Simulation summary

rhombohedral Fe1 Ga1 In1 O4 (No. 160) by SevenNet-l3i5 (machine-learned potential) (remark: not the ground state) => shear modulus (Hill average) 38.27 GPa, Young's modulus (Hill average) 104.7 GPa, elastic constant C11 179.2 GPa, elastic constant C12 106.7 GPa, elastic constant C13 102.0 GPa, elastic constant C33 217.8 GPa
monoclinic N4 P1 Sc4 Ti1 (No. 8) by MACE-MPA-0 (machine-learned potential) => shear modulus (Hill average) 104.7 GPa, Young's modulus (Hill average) 248.6 GPa